{"formula": "SnSSe (S-Sn-Se from the top) on ZrS₂ in the AbC BcA stacking", "case": "sites lettered from the bottom, anions in capitals, strained to a common lattice", "xc": "rev-vdW-DF2", "remark": "not checked against measurements; sensitive to the choice of valence shells", "stacking energy relative to AbC AbC [meV per unit cell]": 17.26, "van der Waals gap (distance between facing atomic planes) [Å]": 3.086}
{"formula": "a bilayer of SnSSe (Se-Sn-S from the bottom) on SnSe2 with its upper layer shifted 5/12 of the cell's long diagonal from AbC CaB stacking", "case": "sites lettered from the bottom, anions in capitals, strained to a common lattice, AbC AbC is at 1/3", "xc": "r²SCAN+rVV10", "remark": "not checked against measurements", "stacking energy relative to AbC AbC [meV per unit cell]": 10.98, "van der Waals gap (distance between facing atomic planes) [Å]": 3.226, "potential step ΔV (upper minus lower vacuum) [mV]": -300.6}
{"formula": "PtSSe (S-Pt-Se from the bottom) on PtS₂ bilayer with the top layer displaced halfway from the AbC AbC toward the AbC BcA stacking", "case": "sites lettered from the bottom, anions in capitals, strained to a common lattice", "xc": "HSE06-D3(BJ) on r²SCAN+rVV10 geometries", "remark": "not checked against measurements; sensitive to the layer spacing, which this method didn't relax", "stacking energy relative to AbC AbC [meV per unit cell]": 87.76}